[PBEsol] lone Co adatom at a step of Pd(100) whose edge runs along a close-packed row: nearest-neighbor Pd distance at the step foot = 2.40 angstrom, q_Bader at the step foot = 0.44 e, absolute Hirshfeld spin magnetic moment at the base of the step = 2.32 μB
[r²SCAN] amorphous 3:1:1 indium-gallium-zinc oxide, O atom (bonded to 3 In; 3.28 Å from the defect) at an O vacancy (charge 0; the missing O was bonded to 2 In and 1 Ga; nearest metals In at 1.6 Å, Ga at 1.7 Å, In at 2.2 Å, In at 3.1 Å and Zn at 3.5 Å) (remark: such values missed their lab check; a learned potential made the glass): ¹⁷O quadrupolar coupling constant C_Q = 4.21 MHz, electric field gradient asymmetry parameter = 0.60
[LAK on r²SCAN geometries] amorphous oxide of In and Ga in the atomic ratio 1:2, In atom (bonded to 5 O at 2.05 to 2.32 Å), defect-free, quenched sample 5 (remark: such values missed their lab check, which had only other elements; a learned potential made the glass): ¹¹⁵In C_Q = -285 MHz
[r²SCAN molecular dynamics] AlN(0001), with NH2 on three in four of the top Al atoms and NH3 on the rest, then modified (NH2 replaced by F: 1.0 per nm²), recoil ejection of F from the surface, kick along the outward normal to the F atom, which has 1 F-Al bond to the surface and lies 0.80 Å below the highest atom, 1.00 nm² cell at 0 K (remark: not checked against measurements; it probably comes clear as an ion, and the cost of making it neutral is counted): recoil ejection threshold = 8.74 eV, ratio of threshold recoil energy to frozen-atom removal energy = 1.18
[DLPNO-CCSD(T)/CBS//B3LYP-D4 plus ωB97M-V/SMD solvation with no outer waters] [Rh(H2O)6]³⁺ + C3H3N2⁻ ⇌ [Rh(C3H4N2)(OH)(H2O)4]²⁺ + H2O in water, ligand, in any protonation state: imidazole (remark: the same calculation in ωB97M-V/SMD missed its lab check; the method's mean absolute error on like measurements is 9.5 log units): log K for binding at 25 °C = 37.1
[DD-r²SCAN] α-alumina, V_O-C_O, net spin 1 μB at charge -1 and 0 μB at charge -2, in a metastable form at charge -1: (-2/-1) defect level above the top of the valence band = 6.06 eV, (-2/-1) defect level below the bottom of the conduction band = 4.09 eV
[r²SCAN+rVV10//rev-vdW-DF2] BF* + H* → HF* + B* on Pt(111) (remark: not checked against measurements): reaction energy E_rxn, non-interacting separate adsorbates = 2.33 eV
[HSE06] ZrO2 with the monoclinic P21/c structure, Eu acceptors on 12.5% of the cation sublattice, O-site vacancies (3.12%) providing charge compensation, stress-free, one quasi-random Zr28Eu4O62 cell (remark: not checked against measurements): min(a_pc, b_pc, c_pc) = 5.202 angstrom, median of the three pseudocubic lattice parameters = 5.236 angstrom, largest pseudocubic lattice parameter = 5.356 angstrom
[HSE06 ΔSCF on r²SCAN+rVV10 geometries] clean monoclinic HfO2(001) surface, O atom (bonded to 2 H, and to 2 Hf of the surface; donating an H bond to O) of intact adsorbed H2O, coverage 0.95 per nm² (remark: not checked against measurements; the surface is metastable, as it has a lower form; at best metastable, as a reacted form is lower): oxygen 1s core-electron binding energy shift (ΔCEBE) from O bonded to 2 H in gaseous H2O = 0.04 eV
[HSE06 on r²SCAN geometries] amorphous oxide of In and Zn in the atomic ratio 5:1, O atom (of a hydroxyl; neighbours Zn at 1.91 Å (which has 3 O), Zn at 1.96 Å (4 O); H at 1.000 Å; 1.0 Å from the defect) at interstitial H (charge -1; as a hydroxyl; nearest metals Zn at 2.4 Å, Zn at 2.4 Å, Zn at 2.5 Å, In at 2.5 Å and In at 3.1 Å) (remark: such values missed their lab check; a learned potential made the glass; metals trap two of the electrons, and in HSE06 such forms are almost never as stable as charge +1; includes a lasting rearrangement of the glass): ¹⁷O quadrupolar coupling constant C_Q = 5.30 MHz, electric field gradient asymmetry parameter = 0.72
[r²SCAN+rVV10] rock-salt MgO with 8 Zn for Mg in 16 formula units, one quasi-random cell, stress-free, space group P1, pseudocubic axes a ≤ b ≤ c (remark: not checked against measurements; includes local shifts around the defects): mean polar displacement Δ_Mg along a = 0.000 angstrom, mean Mg polar displacement along the b axis = 0.000 angstrom, mean Mg polar displacement along the c axis = 0.000 angstrom, P_ionic from formal oxidation states = 0.1 μC cm⁻²
[r²SCAN+rVV10] GaN in the flat-layer P6_3/mmc-type hexagonal structure (planarity imposed), with Ca on 8.33% and Ti on 8.33% of cation sites, clamped to the wurtzite phase's (0001) plane at -2% biaxial strain, one quasi-random Ga40Ca4Ti4N48 cell (remark: not checked against measurements): a = 3.174 angstrom, lattice constant c = 5.256 angstrom
[r²SCAN] amorphous In-Ga-Zn oxide (In:Ga:Zn = 1:3:6), In atom (with a share of the trapped electrons; neighbours O at 2.12, 2.42 and 2.55 Å; H at 1.90 Å; nearest metal Ga at 2.74 Å; 1.69 Å from the defect) at an O vacancy with one H 2.4 Å away (charge -1; as H on metal; the missing O was bonded to 2 In, 1 Ga and 1 Zn; the metals nearest to the vacant site are In at 1.7 Å, Ga at 1.9 Å, Zn at 2.3 Å, In at 2.6 Å and Zn at 3.4 Å) (remark: a learned potential made the glass; it may ionize in a larger cell; metals trap two of the electrons, and in HSE06 such forms are almost never as stable as charge +1): defect-induced increase in the s-electron population of the atom's sphere = 0.19
[r²SCAN+rVV10 on rev-vdW-DF2 geometries] adsorbate-free wurtzite-structure ZnO(10-10), ordered monolayer of the amine C10H6F17N (R-NH2 → RNH2*, R = 1H,1H,2H,2H-perfluorodecyl), 2.39 molecules per nm², 2 per cell (remark: not checked against measurements): energy change per molecule on reaction of the gas with the uncoated surface (negative if energy is released) = -2.48 eV
[PBEsol on HSE06 geometries] tetragonal zirconium silicate (space group I4_1/amd), H_i-V_O, charge 0, spin 1/2, about Cs symmetry, nucleus: Si with 1 H at 1.47 Å and 3 O at 1.61 to 1.62 Å, 3.2 Å from the atom with the most spin (remark: this charge is never the stable one): Voronoi spin population of the atom = 0.043 electrons
[r²SCAN with half a core hole] amorphous In-Ga-Zn oxide (In:Ga:Zn = 2:1:1), O atom (neighbours In at 2.01 Å (which has 4 O), In at 2.11 Å (6 O), In at 2.13 Å (6 O)), defect-free, quenched sample 7, 1 eV broadening, energy scale calibrated to ZnO's measured peak (remark: not checked against measurements; a learned potential made the glass): absolute height of the 1st of 3 peaks in the oxygen K-edge absorption spectrum = 1.03 Mb, O K-edge XAS peak cross-section (peak 2 of 3) = 0.68 Mb, O K-edge NEXAFS cross section at the 3rd of 3 maxima = 0.86 Mb